First-principles data

[r2SCAN+D3(BJ)-ATM] ordered Sc₀.₇₅Al₀.₂₅N (11-20) [R-3m, rhombohedral], film thickness 4.6 Å: surface energy σ = 3.41 J m⁻²
[DFT (PBEsol)] Mg₂ZnO₃ (010) [Immm, orthorhombic], film thickness 6.3 Å: surface energy σ = 0.93 J m⁻²
[DFT (PBE)] PbSnSe₂ (11-20) [R-3m, rhombohedral], film thickness 6.5 Å: surface energy σ = 0.46 J m⁻²
[DFT (PBE)] rhombohedral AgSbTe₂ (11-20), film thickness 4.3 Å (remark: doubtful: it includes the strain energy of another functional's geometry): surface energy σ = 0.21 J m⁻²
[DFT (PBE)] MnTiSb2 [P-3m1], (11-20) surface, 8.0 Å film: surface energy σ = 0.97 J m⁻²
[SevenNet-l3i5 (machine-learned potential)] HfVSi₄ (010) [Amm2, orthorhombic], film thickness 5.4 Å: surface energy σ = 2.00 J m⁻²
[EAM (force field)] α′-FeCo (110), film thickness 9.9 Å: surface energy σ = 1.76 J m⁻²
[MACE-MPA-0 (machine-learned potential)] PaC₂ (001) [I4/mmm, tetragonal], film thickness 6.1 Å: surface energy σ = 1.81 J m⁻²